{"compound": "WMoTe4", "space_group": "Cm, #8", "method": "PBE+D3(BJ)", "remark": "without LO-TO splitting", "maximum zone-center phonon frequency (no LO-TO splitting) [1/cm]": 278}
{"compound": "In2SeS", "space_group": "Cm, #8", "system": "atomically thin sheet, 2L", "method": "SevenNet-l3i5+D3(BJ) (machine-learned potential)", "cleavage energy E_cl [J m-2]": 0.28}
{"compound": "Pd6ZnPb", "space_group": "P4/mmm", "system": "Al substituting for Pb, 1 in 4", "method": "SevenNet-l3i5 (machine-learned potential)", "substitutional energy [eV]": -1.51}
{"compound": "AgInTe2", "space_group": "R-3m, #166", "system": "Te_{Ag}^0, 28-atom supercell, referenced to the pure elements", "method": "PBEsol", "defect formation enthalpy ΔH_f [eV]": 0.28}
{"compound": "PdNiSi", "space_group": "P-62m", "system": "Pt substituting for Pd, 11.1% Pt", "method": "LDA", "electronic density of states near the Fermi level (within about 0.4 eV) [states/eV per atom]": 0.234}
{"compound": "rutile GeO2", "space_group": "P42/mnm", "system": "(001) surface, 5.8 Å film", "method": "PBEsol", "remark": "doubtful: it includes the strain energy of another functional's geometry", "E_surf [J m-2]": 1.79}
{"compound": "TiWAl6", "space_group": "P4/mmm, #123", "system": "Sc_{Ti}, 1 out of 4", "method": "PBEsol", "electronic density of states near the Fermi level (within about 0.4 eV) [states/eV per atom]": 0.370}
{"compound": "SiGe5N8", "space_group": "Pm", "system": "O substituting for N (site 4 of 8), 1 in 16", "method": "MACE-MPA-0+D3(BJ) (machine-learned potential)", "substitutional energy [eV]": -1.69}